First-principles data

We ran LDA on AlB2-type TiB2 and found that its DOS within ~0.2 eV of EF is 0.127 states/eV per atom. We ran WC on RuPt intermetallic (space group P4/mmm, no. 123) and found that its DOS within ~0.2 eV of EF is 1.380 states/eV per atom and its average vF is 4.722 10⁵ m/s. We ran r2SCAN on the barium ruthenium tin oxide Ba2RuSnO6 (space group Fm-3m, no. 225) (at 6 GPa) and found that its DOS within ~0.2 eV of EF is 0.455 states/eV per atom, its spin polarisation in the vicinity of the Fermi level is -97.01 % and its largest local spin magnetic moment μ_spin is 1.393 μB. We ran PBEsol on RuTaO4 (space group Cmmm) and found that its DOS within ~0.2 eV of EF is 0.649 states/eV per atom and its spin polarisation in the vicinity of the Fermi level is -16.67 %. When 1H-CaAlSi (under biaxial strain of +0.5% in the (0001) plane) is calculated with PW91, the DOS within ~0.2 eV of EF is 0.349 states/eV per atom and the average vF is 6.481 10⁵ m/s. When fcc Cu is calculated with PBEsol, the DOS within ~0.2 eV of EF is 0.297 states/eV per atom, the average vF is 10.96 10⁵ m/s, the Voigt–Reuss–Hill shear modulus is 58.58 GPa, the VRH-averaged elastic modulus E is 157.1 GPa, the elastic stiffness c11 is 204.4 GPa and the elastic stiffness c44 is 91.71 GPa. When it is measured, the shear modulus is 48 GPa (polycrystal, 293 K), the Young's modulus is 125 GPa (annealed), the C11 is 168 GPa (fcc, single crystal) and the C44 is 75.4 GPa (fcc). We ran r2SCAN on an atomically thin sheet of hafnium niobium selenide HfNbSe4 and found that its DOS within ~0.2 eV of EF is 0.370 states/eV per atom. We ran PBEsol on HfTi3 intermetallic (space group Imm2, no. 44) (uniaxially strained by -1.2% along [100]) and found that its DOS within ~0.2 eV of EF is 1.053 states/eV per atom, its average vF is 2.635 10⁵ m/s, its energy relative to the unstrained structure is 0.825 meV atom⁻¹ and its axial stress under uniaxial loading (tensile positive) is -1.478 GPa.